Simulation summary

crystal & symmetry & system & functional & remark & surface energy σ [J m⁻²] \\
\hline
(130) Cs$_{2}$Bi$_{2}$O$_{5}$ surface & Imma & - & r²SCAN & perhaps lowered by a distortion & 0.27 \\
(105) HgSn$_{2}$Bi$_{2}$ surface & I4/mmm & - & r2SCAN+rVV10 & - & 0.28 \\
(11$\bar{2}$1) La$_{3}$Zn$_{3}$Ge$_{2}$SbO$_{14}$ surface & P321 & - & r²SCAN & - & 1.03 \\
(010) TaWB surface & Cmcm & - & r²SCAN & - & 3.46 \\
(11$\bar{2}$2) Rb$_{3}$TeSe$_{2}$ surface & P$\bar{6}$2m & - & r2SCAN+rVV10 & - & 0.30 \\
(100) Na$_{2}$PdP surface & Cmcm & - & GGA-PBEsol & - & 0.37 \\
(010) Fe$_{14}$CoSi surface & Cmmm & - & r²SCAN & - & 2.51 \\
(11$\bar{2}$0) Ga$_{3}$PSe$_{3}$ surface & R3m & - & r2SCAN+rVV10 & - & 0.83 \\
(210) orthorhombic BeSiN$_{2}$ surface & - & - & r2SCAN+rVV10 & may be polar & 3.04 \\
(001) K$_{2}$Zn(NH$_{2}$)$_{4}$ surface & P$\bar{1}$ & - & r2SCAN+rVV10 & - & 0.22 \\
(110) Ca$_{2}$Pt$_{3}$Al$_{9}$ surface & Cmcm & - & r²SCAN & - & 1.41 \\
(11$\bar{2}$0) Fe$_{2}$Co$_{4}$GaSi surface & R$\bar{3}$m & - & r²SCAN & - & 2.37 \\
(0001) ZnTi$_{3}$N$_{2}$ surface & P6$_{3}$/mmc & - & r²SCAN & - & 1.92 \\
(201) Ti$_{2}$Mo$_{2}$C$_{3}$ surface & C2/m & - & r²SCAN & - & 2.45 \\
(331) Li$_{2}$AgIn surface & F$\bar{4}$3m & - & r²SCAN & - & 0.79 \\
(10$\bar{2}$) SrGaTaO$_{5}$ surface & C2/c & - & r²SCAN & - & 1.05 \\
(301) Ca$_{2}$PbGe$_{2}$ surface & P4/mbm & - & r²SCAN & - & 0.68 \\
(102) In$_{2}$SnTe surface & I$\bar{4}$2d & - & r2SCAN+rVV10 & - & 0.52 \\
(1$\bar{1}$0) Li$_{4}$Ta$_{3}$TeO$_{12}$ surface & P1 & - & r²SCAN & - & 0.70 \\
(100) defect chalcopyrite ZnGa$_{2}$Se$_{4}$ surface & - & - & r²SCAN & - & 0.51 \\
Li2UCl6 & P-31m & (10-11) surface plane & r²SCAN & - & 0.15 \\
Hf2Te3 & R-3 & (10-11) surface & r2SCAN+rVV10 & - & 0.77 \\
ludwigite-type Ni$_{2}$AlO$_{2}$(BO$_{3}$) & - & (201) facet & r2SCAN+U & may be polar & 1.44 \\
(10$\bar{1}$1) ZrFe$_{3}$ surface & R$\bar{3}$m & - & r²SCAN & - & 2.40 \\
(111) double perovskite Ba$_{2}$MnMoO$_{6}$ surface & - & - & r2SCAN+U & - & 1.02 \\
Ag5Zn4Al & P4/mmm & (112) surface & r²SCAN & - & 1.00 \\
(001) BeCdSn$_{2}$Sb$_{4}$ surface & I$\bar{4}$2m & - & r2SCAN+rVV10 & - & 0.63 \\
(010) ErSi surface & Cmcm & - & r2SCAN+rVV10 & - & 1.36 \\
MgZn4Se5 & P3m1 & (10-10) surface & r²SCAN & - & 0.40 \\
(201) LaCoNi$_{4}$ surface & Cmmm & - & r²SCAN & - & 1.74 \\
(001) Cu$_{2}$ZnSiTe$_{2}$S$_{2}$ surface & C2 & - & r2SCAN+rVV10 & - & 0.65 \\
(10$\bar{1}$0) GaSiO$_{3}$ surface & P$\bar{3}$1m & - & r²SCAN & - & 1.36 \\